Calculated properties

SiO2/Si3N4 stack, added B atom (bonded to 3 N at 1.46 to 1.50 Å; 6.6 Å into the amorphous Si3N4 from the interface) at a Si dangling bond (backed by three N) with B in place of the Si (charge 0; 6.6 Å into the amorphous Si3N4 from the interface) in a stack; PBEsol ΔSCF on HSE06 geometries (remark: atoms' shifts narrowly missed their lab check; one small model of the interface); B 1s core-level binding energy referenced to the a-Si3N4 VBM (calibrated against one experimental line) 190.72 eV